At the GGA-PBEsol level, InGaAl3Sb5 (Imm2) (remark: doubtful) shows a mean electronic relative permittivity of 15.88 and a long-wavelength refractive index (mean over directions) of 3.984.
At the GGA-PBEsol level, CsSrScI6 (P312) shows a mean electronic relative permittivity of 3.397, a long-wavelength refractive index (mean over directions) of 1.843 and a birefringence (extraordinary less ordinary index) of -0.132.